{"compound": "Ni4Ti4Ge7", "space_group": "I4/mmm", "method": "PBE", "lattice parameter a [Å]": 12.95, "cell length c [Å]": 5.111}